formula & space group & system & theory & remark & quadrupole coupling eQVzz/h of ⁵⁵Mn [MHz] \\
\hline
wurtzite GaN & P6$_{3}$mc & Li$_{Ga}$–Mn$_{Ga}$ center, charge -2, spin 2, about Cs symmetry, nucleus: Mn with 4 N at 1.85 to 2.04 Å, part of the defect and with the most spin & PBEsol on HSE06 geometries & not checked against measurements & -4.25 \\